First-principles data

* CH2OH(ads) on Ru(0001) with an initial EtCp coverage of 1.3 per nm², 1.59 nm² of surface per periodic cell: optB88-vdW//rev-vdW-DF2 (remark: the same calculation in rev-vdW-DF2 missed its lab check on clean surfaces) energy of formation from CH4(g), H2O(g) and H2(g) 0.90 eV